Calculated properties

| formula | symmetry | case | functional | remark | specific surface energy [J m-2] |
|---|---|---|---|---|---|
| cubic AlNiRuNb | F-43m, no. 216 | (110) surface, 8.6 Å thin film | r²SCAN | - | 2.01 |
| monoclinic ZnNaCsS2 | C2/c, no. 15 | (100) surface, 10.0 Å thin film | SCAN | doubtful: it includes the strain energy of another functional's geometry | 0.54 |
| AuAsTe | Pnma | (010) surface, 9.0 Å film | PBEsol | - | 0.24 |
| monoclinic SnCuPd4 | C2/m, no. 12 | (010) surface, 17.2 Å thin film | SOGGA | doubtful: it includes the strain energy of another functional's geometry | 1.82 |
| hexagonal ordered W0.75Mo0.25C | P-6m2, no. 187 | (11-20) surface, 5.8 Å thin film | r2SCAN+SOC | doubtful: it includes the strain energy of another functional's geometry | 3.89 |
| tetragonal Sn2InY2 | P4/mbm, no. 127 | (100) surface, 15.4 Å thin film | r²SCAN | - | 0.79 |
| trigonal IrKS2 | P-3m1, no. 164 | (11-20) surface, 11.0 Å thin film | optB88-vdW | doubtful: it includes the strain energy of another functional's geometry | 1.06 |
| tetragonal SnNbHf | I4/mmm, no. 139 | (100) surface, 6.0 Å thin film | r²SCAN | - | 2.04 |
| tetragonal SnIn4Mg4 | I4/mmm, no. 139 | (001) surface, 8.8 Å thin film | PBEsol | - | 0.67 |
| tetragonal PtRh4 | I4/m, no. 87 | (110) surface, 8.5 Å thin film | r²SCAN | - | 2.71 |
| cubic ZnCuNiRh | F-43m, no. 216 | (110) surface, 10.2 Å thin film | r²SCAN | doubtful: the cells may be in different spin or electronic states, so their differences needn't come from the stated change | 1.88 |
| KMnTe2 | I-4m2 | (100) surface, 10.7 Å film | vdW-DF-C09 | doubtful: it includes the strain energy of another functional's geometry | 0.55 |
| tetragonal La5NS4 | I4/mmm, no. 139 | (110) surface, 8.6 Å thin film | WC | doubtful: it includes the strain energy of another functional's geometry | 0.62 |
| WMo | P4/nmm | (100) surface, 8.9 Å film | PBEsol | - | 3.35 |
| Co3Cu | R-3m | (11-20) surface, 4.9 Å film | HISS | doubtful: it includes the strain energy of another functional's geometry | 1.64 |
| tetragonal PdRh3 | P4/mmm, no. 123 | (110) surface, 7.6 Å thin film | GAM | doubtful: it includes the strain energy of another functional's geometry | 1.97 |
| rhombohedral ZnHf2N | R-3m, no. 166 | (11-20) surface, 6.4 Å thin film | LDA | doubtful: it includes the strain energy of another functional's geometry | 2.61 |
| orthorhombic AgSbS | Pnma, no. 62 | (100) surface, 12.3 Å thin film | mBEEF | doubtful: it includes the strain energy of another functional's geometry | 0.18 |
| monoclinic In3Se4 | C2/m, no. 12 | (110) surface, 7.6 Å thin film | PBEsol | - | 0.25 |
| monoclinic Al9Nb2Ta | C2/m, no. 12 | (110) surface, 10.5 Å thin film | MACE-MPA-0 (machine-learned potential) | - | 2.12 |
| tetragonal NiSrGe3 | I4mm, no. 107 | (100) surface, 6.5 Å thin film | HSE06 | doubtful: it includes the strain energy of another functional's geometry | 0.84 |
| tetragonal AlNi2V | P4/mmm, no. 123 | (110) surface, 9.3 Å thin film | SG4 | - | 2.29 |
| tetragonal NbHfAlO6 | P4_2nm, no. 102 | (100) surface, 9.3 Å thin film | HSE06 | - | 1.15 |
| tetragonal Ni2ScP2 | I4/mmm, no. 139 | (100) surface, 7.4 Å thin film | r2SCAN+rVV10 | - | 1.92 |